DFT results

| Compound | Symmetry | Method | Result | experiment |
|---|---|---|---|---|
| Ga3AlSb4 | I-42m | r²SCAN | density 5.18 g/cm³; energy above competing phases 2 meV/atom; cohesive energy 3.03 eV/atom | - |
| B1 Hf1 Ru3 | Pm$\bar{3}$m | r²SCAN | density 11.95 g/cm³; energy above competing phases 19 meV/atom; cohesive energy 6.81 eV/atom; states at Fermi level 0.40 per eV per atom | - |
| Pd4Pt3 | C2/m | r²SCAN | density 15.57 g/cm³; energy above competing phases 78 meV/atom; cohesive energy 4.74 eV/atom; states at Fermi level 1.32 per eV per atom | - |
| CdNb15N16 | Fmm2 | r²SCAN | density 8.33 g/cm³; energy above competing phases 112 meV/atom; cohesive energy 6.61 eV/atom; states at Fermi level 0.23 per eV per atom | - |
| Ag2Ga2Se3S | C2 | r²SCAN | density 5.42 g/cm³; energy above competing phases 2 meV/atom; cohesive energy 3.31 eV/atom | - |
| Al2 B6 Fe21 | Fm$\bar{3}$m | revTPSS | density 7.43 g/cm³; states at Fermi level 0.73 per eV per atom | - |
| C19 Y15 | P4/mnc | r²SCAN | density 5.01 g/cm³; energy above competing phases 4 meV/atom; cohesive energy 6.54 eV/atom; states at Fermi level 0.25 per eV per atom | - |
| Fe3 Mn1 Ta2 | P6$_3$/mmc | r²SCAN | density 11.97 g/cm³; energy above competing phases 26 meV/atom; cohesive energy 5.60 eV/atom; states at Fermi level 0.76 per eV per atom | - |
| Cd3 S4 Zn1 | P$\bar{4}$3m | r2SCAN+rVV10 | density 4.69 g/cm³; cohesive energy 3.07 eV/atom | - |
| Sr2Ag3In | Cm | r²SCAN | density 6.39 g/cm³; energy above competing phases 30 meV/atom; cohesive energy 2.78 eV/atom; states at Fermi level 0.63 per eV per atom | - |
| Hg7Cd4PdTe8S4 | P1 | r2SCAN+rVV10 | density 7.03 g/cm³; energy above competing phases 116 meV/atom; cohesive energy 2.25 eV/atom | - |
| Ag1 F4 Pd1 | C2/m | r²SCAN | density 5.45 g/cm³; energy above competing phases 31 meV/atom; cohesive energy 3.15 eV/atom | - |
| SnTe (stannous telluride) | Pnma | rev-vdW-DF2 | density 6.37 g/cm³; energy above competing phases 28 meV/atom | SnTe (cubic, Fm-3m): density 6.5 g/cm³ (298 K) |
| As2 S1 Sc3 | P$\bar{3}$m1 | r²SCAN | density 4.47 g/cm³; energy above competing phases 12 meV/atom; cohesive energy 5.25 eV/atom; states at Fermi level 0.29 per eV per atom | - |
| Ni5 Si3 Th1 | Cmcm | r²SCAN | density 8.20 g/cm³; energy above competing phases 1 meV/atom; cohesive energy 5.49 eV/atom; states at Fermi level 0.67 per eV per atom | - |
| Co2 Te2 V1 | Pnma | r2SCAN+rVV10 | density 7.55 g/cm³; energy above competing phases 198 meV/atom; cohesive energy 4.12 eV/atom; states at Fermi level 0.48 per eV per atom | - |